Within r2SCAN with the RPA's correction, a neutral vacant Cu site in AgCuHgSiSe₄ (space group I-4) is found to have a RPA-corrected copper vacancy formation energy of 0.63 eV.
A neutral vacant Cu site in CuPt₂S₄ (space group P2/m) was studied in r2SCAN with the RPA's correction, where its RPA-corrected copper vacancy formation energy equals 1.21 eV.
A neutral vacant Cu site in CuZn₂GaTe₄ (space group I-42m) was studied in r2SCAN+rVV10 with the RPA's correction, where its RPA-corrected copper vacancy formation energy equals 0.72 eV.
A neutral Cu vacancy in Cu2HgSiSe3S (space group Cm) was studied in r2SCAN with the RPA's correction, where its RPA-corrected copper vacancy formation energy equals 0.62 eV.